Simulation summary

When BuOH adsorbed on α-cristobalite SiO2(101) with 2.4 OSiMe3 and 2.4 OH per nm² (0.61 intact molecules per nm²) is calculated with r2SCAN+rVV10 (remark: one of several forms of this termination), the E_def,surf is 0.17 eV, the ΔE_def of the adsorbate is 0.03 eV, the adsorbate-surface interaction energy relative to the deformed fragments is -1.10 eV and the E_c^nl contribution to E_ads is -0.41 eV.